Compound	Case	Theory	Remark	Nuclear quadrupole coupling constant C_Q of ⁶⁷Zn [MHz]
a-InGaZnO$_{4}$ at a low density of 5.24 g/cm³	Zn atom (bonded to 4 O; 3.59 Å from the defect) at interstitial H (charge -1; as a hydroxyl; nearest metals Ga at 2.5 Å, In at 2.6 Å, In at 2.8 Å, In at 2.8 Å and In at 3.1 Å)	HSE06 on r2SCAN geometries	such values missed their lab check; a learned potential made the glass; metals trap two of the electrons, and in HSE06 such forms are almost never as stable as charge +1	-23.4